Computed values

Formula & System & Theory & Remark & Result \\
\hline
near-interfacial (V_O + NH) defect in a-SiO₂/a-InGaZnO₄ heterostructure model 2 & 2.3 Å into the amorphous InGaZnO4 from interface 1 & DFT-r2SCAN & one site in one model; a metastable level in HSE06; the glass itself may hold the carrier; the passivant doesn't stay bonded at the defect; includes a wider rearrangement of the stack; the same calculation in HSE06 missed its lab check & (+2/+1) charge transition level above the VBM of amorphous InGaZnO₄ 1.10 eV; (+1/0) charge transition level above the VBM of amorphous InGaZnO₄ 0.19 eV \\
O_i point defect near the interface of a-Al₂O₃ on a-InGaZnO₄ & 1.5 Å into the amorphous InGaZnO4 from interface 1, bonded to 1 O at charge +2, bonded to 1 Al + 1 Ga at charge -2 & DFT-r2SCAN & one site in one model; one charge is only metastable; the glass itself may hold the carrier; includes a wider rearrangement of the stack; the defect moves or rebonds away from this site; not converged with the cell's size; its depth differs with its charge; the same calculation in HSE06 missed its lab check & (-1/-2) charge transition level above the VBM of amorphous InGaZnO₄ -0.93 eV \\